Calculated properties

r²SCAN+rVV10 run on amorphous Si54Al46 oxide (remark: a learned potential made the glass; this method failed its lab check; its conductivities tend to be low) finished: Allen-Feldman thermal conductivity (100 K) = 0.453 W/(m K), Allen-Feldman thermal conductivity (150 K) = 0.658 W/(m K), Allen-Feldman thermal conductivity (200 K) = 0.807 W/(m K), Allen-Feldman thermal conductivity (250 K) = 0.916 W/(m K), Allen-Feldman thermal conductivity (400 K) = 1.11 W/(m K), Allen-Feldman thermal conductivity (500 K) = 1.17 W/(m K)
r²SCAN+rVV10 run on glassy Nb22.5Hf7.1O70.4 (remark: a learned potential made the glass; this method failed its lab check; its conductivities tend to be low) finished: Allen-Feldman thermal conductivity (100 K) = 0.363 W/(m K), Allen-Feldman thermal conductivity (150 K) = 0.498 W/(m K), Allen-Feldman thermal conductivity (200 K) = 0.596 W/(m K), Allen-Feldman thermal conductivity (250 K) = 0.668 W/(m K), Allen-Feldman thermal conductivity (400 K) = 0.792 W/(m K), Allen-Feldman thermal conductivity (500 K) = 0.833 W/(m K)
r²SCAN+rVV10 run on glassy Ta21.3Si7.2Al1.5O70 (remark: a learned potential made the glass; this method failed its lab check; its conductivities tend to be low) finished: Allen-Feldman thermal conductivity (100 K) = 0.309 W/(m K), Allen-Feldman thermal conductivity (150 K) = 0.412 W/(m K), Allen-Feldman thermal conductivity (200 K) = 0.486 W/(m K), Allen-Feldman thermal conductivity (250 K) = 0.541 W/(m K), Allen-Feldman thermal conductivity (400 K) = 0.644 W/(m K), Allen-Feldman thermal conductivity (500 K) = 0.681 W/(m K)
r²SCAN+rVV10 run on amorphous B59N41 at 3.486 g/cm³ (remark: a learned potential made the glass; the glass is under strong stress; this method failed its lab check; its conductivities tend to be low) finished: Allen-Feldman thermal conductivity (100 K) = 0.503 W/(m K), Allen-Feldman thermal conductivity (150 K) = 1.03 W/(m K), Allen-Feldman thermal conductivity (200 K) = 1.58 W/(m K), Allen-Feldman thermal conductivity (250 K) = 2.08 W/(m K), Allen-Feldman thermal conductivity (400 K) = 3.16 W/(m K), Allen-Feldman thermal conductivity (500 K) = 3.59 W/(m K)
r²SCAN+rVV10 run on amorphous Hf85Lu9Sr6 oxide (remark: a learned potential made the glass; this method failed its lab check; its conductivities tend to be low) finished: Allen-Feldman thermal conductivity (100 K) = 0.404 W/(m K), Allen-Feldman thermal conductivity (150 K) = 0.550 W/(m K), Allen-Feldman thermal conductivity (200 K) = 0.661 W/(m K), Allen-Feldman thermal conductivity (250 K) = 0.742 W/(m K), Allen-Feldman thermal conductivity (400 K) = 0.873 W/(m K), Allen-Feldman thermal conductivity (500 K) = 0.913 W/(m K)
r²SCAN+rVV10 run on glassy Ta18.5Y9.9Hf3.5O68.1 (remark: a learned potential made the glass; this method failed its lab check; its conductivities tend to be low) finished: Allen-Feldman thermal conductivity (600 K) = 0.921 W/(m K)
r²SCAN+rVV10 run on glassy C:H (81 at.% C and 19 at.% H, mass density 2.298 g cm⁻³) (remark: a learned potential made the glass; this method failed its lab check; its conductivities tend to be low) finished: Allen-Feldman thermal conductivity (100 K) = 0.413 W/(m K), Allen-Feldman thermal conductivity (150 K) = 0.742 W/(m K), Allen-Feldman thermal conductivity (200 K) = 1.06 W/(m K), Allen-Feldman thermal conductivity (250 K) = 1.34 W/(m K), Allen-Feldman thermal conductivity (400 K) = 1.94 W/(m K), Allen-Feldman thermal conductivity (500 K) = 2.19 W/(m K)
r²SCAN+rVV10 run on glassy Zn27.9Ga9.7Si6.6O55.8 (remark: a learned potential made the glass; this method failed its lab check; its conductivities tend to be low) finished: Allen-Feldman thermal conductivity (100 K) = 0.433 W/(m K), Allen-Feldman thermal conductivity (150 K) = 0.549 W/(m K), Allen-Feldman thermal conductivity (200 K) = 0.622 W/(m K), Allen-Feldman thermal conductivity (250 K) = 0.672 W/(m K), Allen-Feldman thermal conductivity (400 K) = 0.749 W/(m K), Allen-Feldman thermal conductivity (500 K) = 0.773 W/(m K)
r²SCAN+rVV10 run on glassy C:H (91 at.% C and 9 at.% H, mass density 2.375 g cm⁻³) (remark: a learned potential made the glass; this method failed its lab check; its conductivities tend to be low) finished: Allen-Feldman thermal conductivity (600 K) = 2.59 W/(m K)
r²SCAN+rVV10 run on glassy Pb6.8O63.3Bi3.5Al3.3Si23.2 (remark: a learned potential made the glass; this method failed its lab check; its conductivities tend to be low) finished: Allen-Feldman thermal conductivity (600 K) = 0.740 W/(m K)
r²SCAN+rVV10 run on glassy arsenic-phosphorus-selenium (16 at.% As, 5 at.% P and 79 at.% Se) (remark: a learned potential made the glass; this method failed its lab check; its conductivities tend to be low) finished: Allen-Feldman thermal conductivity (100 K) = 0.125 W/(m K), Allen-Feldman thermal conductivity (150 K) = 0.131 W/(m K), Allen-Feldman thermal conductivity (200 K) = 0.133 W/(m K), Allen-Feldman thermal conductivity (250 K) = 0.134 W/(m K), Allen-Feldman thermal conductivity (400 K) = 0.136 W/(m K), Allen-Feldman thermal conductivity (500 K) = 0.136 W/(m K)
r²SCAN+rVV10 run on glassy antimony-tellurium-sulfur (7 at.% Sb, 79 at.% Te and 14 at.% S) (remark: a learned potential made the glass; this method failed its lab check; its conductivities tend to be low) finished: Allen-Feldman thermal conductivity (100 K) = 0.139 W/(m K), Allen-Feldman thermal conductivity (150 K) = 0.144 W/(m K), Allen-Feldman thermal conductivity (200 K) = 0.145 W/(m K), Allen-Feldman thermal conductivity (250 K) = 0.146 W/(m K), Allen-Feldman thermal conductivity (400 K) = 0.147 W/(m K), Allen-Feldman thermal conductivity (500 K) = 0.148 W/(m K)